First-principles data

HSE06-D3(BJ)//r2SCAN+rVV10 gives the reaction O-H* + BCl3 → O-BCl2* + HCl (first ligand exchange) on hydroxylated α-cristobalite SiO2(101) with 4.9 single silanols per nm² (1.63 nm² cell) (remark: not checked against measurements) an adsorption energy before reaction (negative if bound) of -0.74 eV and an energy change from the separated reactants to the separated products, at the energetically preferred site found of -0.71 eV.
r2SCAN+rVV10 gives one Xe atom in methyl-terminated OSG (SiCOH) with Me/Si = 1.0 (Si22C22O33H66 cell) (at one cell's bottleneck, centred 1.77 Å from the nearest atom of the undisturbed glass, closest contact Xe to H 2.82 Å) (remark: the glass is a bond-switching model) a length of the diffusive jump over the energy barrier of 5.3 angstrom, a max. net displacement of a matrix atom in the diffusion jump of 2.0 angstrom, an activation energy for that single hop out of the shallower well (coarser computational settings) of 0.30 eV and a diffusion barrier of that individual hop from its more stable site, with coarser settings of 0.37 eV.
CCSD(T)//ωB97X-D3(BJ) predicts that the gas-phase dissociative ionization e⁻ + GaH3(NMe3) → GaH3 + NMe3⁺ + 2 e⁻ (remark: not checked against measurements) has a thermodynamic threshold (T = 0 K) of 8.97 eV.
LAK on r2SCAN geometries predicts that heavily In-doped Si3Ge (P-4m2) with 1.56% substitution on the Ge sublattice (1.9×10²⁰ cm⁻³) (ordered alloy, periodic array of neutral dopants, at the undoped r2SCAN lattice, no spin-orbit coupling) (remark: not checked against measurements) has a ΔEV on doping (host-core aligned) of 0.087 eV, a remaining spectral weight at the top of the valence band of 78 %, a percentage contribution of indium to the valence band maximum (VBM) of 4.9 %, a dopant-induced CB edge shift (host-core reference) of 0.017 eV, an unfolded weight at the conduction band edge Ec of 99 % and an atom-projected weight of In at the conduction band edge EC of 0.5 %.